Compound, Symmetry, System, Method, Remark, Result
orthorhombic rhodium silicide, Pnma, "P bound to the Si vacancy, phosphorus with 6 Rh and 2 Si in its coordination shell", r2SCAN, "not checked against measurements; the lowest interstitial has a host atom off its site, which may take a high barrier to reach; in the undisturbed crystal it would dissolve less, bind to vacancies more strongly and perhaps move faster", "binding energy of interstitial phosphorus to the vacancy excluding ZPE (positive for attraction) 5.38 eV; binding energy E_b between the vacancy and the P interstitial (zero-point vibrations included, positive if binding is favourable) 5.38 eV"
Ti2AlC, P63/mmc, "P trapped at a vacancy of Ti, P next to 5 Ti and 7 Al, one Al atom moved from its own site to a site of Ti", r2SCAN, "not checked against measurements; the lone vacancy reconstructs, with one Al atom moved from its own site to a site of Ti", "binding energy of interstitial phosphorus to the vacancy excluding ZPE (positive for attraction) 2.82 eV; binding energy E_b between the vacancy and the P interstitial (zero-point vibrations included, positive if binding is favourable) 2.85 eV"
MoSi2, I4/mmm, "P trapped at a vacancy of Mo, P next to 7 Si and 1 Mo", RPBE on rescaled r²SCAN geometries, not checked against measurements, "binding energy of interstitial phosphorus to the vacancy excluding ZPE (positive for attraction) 3.74 eV; trapping energy of interstitial phosphorus at the vacancy (positive if trapping is favourable, including r2SCAN zero-point energy) 3.76 eV"
hexagonal tungsten carbide, P6̄m2, "P bound to the W vacancy, phosphorus with 3 C and 1 W in its coordination shell", r²SCAN+rVV10 on rescaled r²SCAN geometries, "not checked against measurements; the small cell strains the interstitial, raising its energy", "binding energy of interstitial phosphorus to the vacancy excluding ZPE (positive for attraction) 6.96 eV; trapping energy of interstitial phosphorus at the vacancy (positive if trapping is favourable, including r2SCAN zero-point energy) 7.01 eV"
cubic palladium, Fm3̄m, "one phosphorus atom captured by a single vacancy, P coordinated by 8 Pd", r2SCAN, "not checked against measurements; run without spin, though r2SCAN would give the crystal moments", "binding energy of interstitial phosphorus to the vacancy excluding ZPE (positive for attraction) 0.92 eV; binding energy E_b between the vacancy and the P interstitial (zero-point vibrations included, positive if binding is favourable) 0.97 eV"